Calculated properties

orthorhombic Al5P4As (Imm2, #44) was studied in PET-OMAD-S (machine-learned potential), where its Hill shear modulus equals 41.12 GPa, its Hill Young's modulus E_H equals 105.2 GPa, its isotropic Poisson ratio (VRH) equals 0.279, its empirically predicted hardness H_V equals 6.210 GPa, its v_L (polycrystal) equals 7.118 km/s and its transverse wave speed c_T in a polycrystalline solid equals 3.940 km/s.
Within PET-OMat-S (machine-learned potential), SrTaP2O8 (C2/m) (on the lattice of SrVP2O8) (remark: without LO-TO splitting) is found to have an ω_max(Γ) of 1167 cm^-1.
monoclinic Ti2CdC (Cm, #8) was studied in r2SCAN meta-GGA, where its average DOS within approximately ±0.4 eV of the Fermi level equals 0.626 states/eV per atom and its frequency of the highest optical mode at Γ in the computed cell equals 662.6 cm^-1.
Within mBEEF, MoGaAs (P4/nmm) (on the lattice of TaGaAs) is found to have a calculated energy gap of 0.00 eV.